DFT results

amorphous InGaZnO4, O atom (bonded to 2 In and 1 Ga; 3.92 Å from the defect) at an O vacancy holding two H (charge 0; as two H on metals; the missing O was bonded to 3 In and 1 Zn; nearest metals In at 1.8 Å, Zn at 2.0 Å, In at 2.2 Å, In at 2.6 Å and Ga at 3.5 Å) / HSE06 on r²SCAN geometries (remark: such values missed their lab check; a learned potential made the glass; includes a lasting rearrangement of the glass) / C_Q (e²qQ/h) of ¹⁷O 6.00 MHz
α-quartz SiO2 (P3221), P on Si's site next to a vacancy of Si, charge 0, spin 1/2, about C1 symmetry, nucleus: O with 2 Si at 1.67 Å, part of the defect, 2.86 Å from the atom with the most spin / HSE06 / principal component of A(¹⁷O) with the smallest absolute value -0.03 MHz / ¹⁷O principal hyperfine coupling constant (middle by magnitude) 0.94 MHz / ¹⁷O principal hyperfine coupling constant (largest in magnitude) 1.00 MHz / core-polarization contribution to the ¹⁷O isotropic hyperfine coupling constant -0.03 MHz